r2SCAN meta-GGA run on MgAg2In in Fm-3m, dilute Cu solute (remark: it replaces Ag) finished: dissolution energy at saturation = 0.21 eV, volume difference relative to the pure host = -5.9 Å³ per solute atom